{"compound": "α-cristobalite SiO2(101) with 4.9 single silanols per nm²", "system": "Cl atom (bonded to B) of intact adsorbed BCl3, coverage 0.61 per nm²", "method": "PBEsol ΔSCF on r²SCAN+rVV10 geometries", "remark": "its lab check passed, but had no case like this", "core-level Cl 2p3/2 binding energy (from the vacuum level of the adsorbate-free surface, calibrated to one measured line) [eV]": 204.80}
{"compound": "gaseous TaClBr⁻", "system": "anion of: bromochlorotantalum", "method": "ωB97M-V//ωB97X-D3(BJ)", "remark": "a ground state's spin is unsure", "ground-state spin multiplicity": 3}
{"compound": "pair of In2S3 monolayers isostructural with α-In2Se3 and stacked fourfold side to fourfold side as AcBbA (lower) and BcCaB (upper)", "system": "sites labeled bottom to top, uppercase for anions, carriers induced equally by top and bottom gates, Fermi-Dirac occupations at 300 K, frozen geometry", "method": "r²SCAN+rVV10", "remark": "not checked against measurements", "share of the carriers on layer 1 from the bottom with 0.3×10¹³ electrons per cm²": 0.47, "share of the carriers on layer 2 from the bottom with 0.3×10¹³ electrons per cm²": 0.53, "share of the carriers on layer 1 from the bottom with 1×10¹³ electrons per cm²": 0.48, "share of the carriers on layer 2 from the bottom with 1×10¹³ electrons per cm²": 0.52, "share of the carriers on layer 1 from the bottom with 3×10¹³ electrons per cm²": 0.48, "share of the carriers on layer 2 from the bottom with 3×10¹³ electrons per cm²": 0.52}
{"compound": "bare Cu(111) surface", "system": "Br atom (bonded to Al) of intact adsorbed AlBr3, 1.14 nm⁻² coverage", "method": "RPBE ΔSCF on r²SCAN+rVV10 geometries", "remark": "its lab check passed, but had no case like this", "core-level Br 3d5/2 binding energy (from the Fermi level, calibrated to one measured line) [eV]": 69.05}
{"compound": "LuSi", "space_group": "Cmcm", "system": "jump of one host Lu atom into a neighboring Lu vacancy, 3.75 Å jump with fractional vector 0, 0, -1", "method": "LAK + a wind-force scattering model", "remark": "the same calculation in r2SCAN missed its lab check; its sign is often wrong in transition metals", "electron-wind coefficient K, the wind's effective charge times the resistivity (negative if pushed along the electron flow) (current along the jump) [μΩ cm]": -217}
{"compound": "amorphous Al2O3 with 7.2 OH per nm²", "system": "surface O atom (bonded to H, and to O of the adsorbate; accepting an H bond from O; 0.2 Å above the adsorbate-free surface's top heavy atom) beside reacted atomic O (turned into HO2 (with OH from the slab, on Al)), coverage 0.90 per nm²", "method": "r²SCAN ΔSCF on r²SCAN+rVV10 geometries", "remark": "one small patch, and a learned potential made the glass; the surface is metastable, as it has a lower form; other products may be lower; less sure, as electrons probably drifted into a level that the hole pulls down", "core-level O 1s binding energy (from the vacuum level of the adsorbate-free surface, calibrated to one measured line) [eV]": 538.82, "core-level O 1s binding-energy shift (relative to the substrate's own line) [eV]": 2.78, "final-state (screening) part of the O 1s shift (relative to the substrate's own line) [eV]": 0.68}
{"compound": "bare TiN(100) surface", "system": "WOCl4 adsorbed, 1.16 nm² supercell", "method": "transition-state theory on optB88-vdW//r²SCAN+rVV10", "remark": "not checked against measurements", "Arrhenius activation energy of molecular desorption (250 °C) [eV]": 4.52, "log10 of the rate constant of molecular desorption in s⁻¹ (150 °C)": -35.3, "log10 of the rate constant of molecular desorption in s⁻¹ (250 °C)": -24.9, "log10 of the rate constant of molecular desorption in s⁻¹ (350 °C)": -18.0, "log10 of the rate constant of molecular desorption in s⁻¹ (450 °C)": -13.0}
{"compound": "bare Ir(111) surface", "system": "C atom (bonded to 2 H and O, and to Ir of the surface) of intact adsorbed HCHO, 0.98 nm⁻² coverage", "method": "PBEsol ΔSCF on r²SCAN+rVV10 geometries", "remark": "at best metastable, as a reacted form is lower", "core-level C 1s binding energy (from the Fermi level, calibrated to one measured line) [eV]": 284.45}